First-principles data

Crystal & Symmetry & System & Functional & Result \\
\hline
Ti2HfSb & P4/mmm & - & rSCAN & mean density of states in a window of roughly ±0.2 eV centred on EF 1.026 states/eV per atom; mean Fermi speed 2.578 10⁵ m/s \\
PtCu & Pmmn & - & vdW-DF-cx & mean density of states in a window of roughly ±0.2 eV centred on EF 0.872 states/eV per atom; mean Fermi speed 3.504 10⁵ m/s \\
NiAuIn2 & P4/mmm & at 10 GPa & WC & mean density of states in a window of roughly ±0.2 eV centred on EF 0.285 states/eV per atom; mean Fermi speed 9.903 10⁵ m/s \\
Ni2Ga2Sn & P-3m1 & -1.5% isotropic strain within the (0001) plane & r2SCAN-L & mean density of states in a window of roughly ±0.2 eV centred on EF 0.257 states/eV per atom; direction-averaged in-plane stress σip (positive for tension) -3.158 GPa \\